HSE06 on r2SCAN geometries predicts that an O atom (bonded to 1 Ga and 3 Zn; 2.89 Å from the defect) at an O vacancy holding one H (charge -1; as H on metal; the missing O was bonded to 1 In, 1 Ga and 1 Zn; nearest metals Zn at 1.8 Å, In at 2.4 Å, Ga at 2.8 Å, In at 2.9 Å and Zn at 3.0 Å) in InGaZnO4 in a low-density amorphous state at 5.53 g/cm³ (remark: such values missed their lab check; a learned potential made the glass; metals trap two of the electrons, and in HSE06 such forms are almost never as stable as charge +1; includes a lasting rearrangement of the glass; the sign means little, as η is near 1) has a ¹⁷O quadrupole coupling C_Q (eQV_zz/h) of -2.00 MHz.